InGa5P3As3 in Pmm2, #25 was studied in DD-r2SCANH, where its calculated widest gap near the Fermi level equals 1.796 eV and its calculated gap between filled and empty levels equals 1.796 eV.
Within HSE12, the neutral Al vacancy (site 1 of 3) in Hf2CoAl8 in P4/mmm, #123 (33 atoms per supercell) is found to have a density of states within about 0.4 eV of the Fermi level of 0.248 states/eV per atom.
Within DFT-r2SCAN, a SrYPt2P2(11-20) slab in P-3m1, #164 (6.1 Å thick) is found to have a surface energy of 1.33 J/m2.
Within DFT-PBEsol, the neutral In vacancy (next to 1 Ge and 5 S) in In4GeS3 in I4/mmm, #139 (relative to the pure elements, supercell of 32 atoms) is found to have a formation energy of 0.53 eV.
Within r2SCAN+SOC, a Pt5Zn(110) slab in P4/mmm, #123 (9.7 Å thick) is found to have a calculated band gap of 0.00 eV.
Within DFT-r2SCAN, a neutral Ga-on-Ir antisite in BaIrPtGa2 in P4/nmm (30-atom cell) is found to have a mean outward shift of the defect site's first shell of neighbours of 0.075 Å and a largest shift of a host atom of 0.104 Å.
S-site As (site 2 of 2) in Hf2TaS4Se2 in P-3m1, #164 (1/16 substitution) was studied in r2SCAN+D3(BJ), where its lattice constant a equals 3.582 Å, its lattice constant c equals 17.90 Å, its mean distance from the doped site to its 3 nearest neighbours equals 2.652 Å and its change in volume per atom equals -0.578 %.
The (111) surface of Ni6In2C in Fm-3m (13.0 Å film) was studied in r2SCAN+rVV10, where its calculated band gap equals 0.00 eV.
S-site Se (4-fold site) in BaCo2S3 in Cmcm, #63 (1/12 substitution) was studied in DFT-r2SCAN, where its lattice constant a equals 8.909 Å, its lattice constant b equals 11.40 Å, its lattice constant c equals 5.213 Å, its mean distance from the doped site to its 4 nearest neighbours equals 2.431 Å and its change in volume per atom equals 1.527 %.
a Ni3AuZn2(101) slab in P4/mmm, #123 (8.0 Å thick) was studied in DFT-r2SCAN, where its surface energy equals 1.78 J/m2.
Neutral antisite Mg on the Ti sublattice in Mg2Ti3AlS8 in R-3m, #166 (28 atoms per supercell) was studied in DFT-r2SCAN, where its mean outward shift of the defect site's first shell of neighbours equals 0.054 Å and its largest shift of a host atom equals 0.070 Å.
La-site Hf in LaAuS2 in C2/m, #12 (1/9 substitution) was studied in DFT-HSE06 (remark: doubtful: it includes the strain energy of another functional's geometry), where its substitution energy equals 2.82 eV.
Ba-site Sr in BaMgLaRuO6 in I-4, #82 (1/4 substitution) was studied in DFT-HSE06 (remark: not the ground state; doubtful: it includes the strain energy of another functional's geometry), where its substitution energy equals -0.30 eV.
Within PET-OMAD-S+D3(BJ) (machine-learned potential), Hg-site Li (site 2 of 2) in Hg2GeSe4 in I-4, #82 (1/10 substitution) is found to have a substitution energy of -1.20 eV.
The (10-10) surface of Zr2TiAl3 in P63/mmc (4.7 Å film) was studied in PET-MAD-S 1.6 (machine-learned potential), where its surface energy equals 1.73 J/m2.
Within SevenNet-l3i5 (machine-learned potential), Sn-site Pb in Ag2La4HgSn in Pmmm, #47 (1/4 substitution) is found to have a substitution energy of 0.42 eV.